| formula | space group | case | method | bulk modulus B0 [GPa] |
|---|---|---|---|---|
| Ag₂YMg | P4/mmm | - | r2SCAN | 67 |
| Al₂Ir₃Ta | P4/mmm | at 5 GPa | HSE06 | 299 |
| AgPt₄La | F4̄3m | - | PET-OMat-S (machine-learned potential) | 148 |
| SrLiSb | P63/mmc | - | HSE06 | 35 |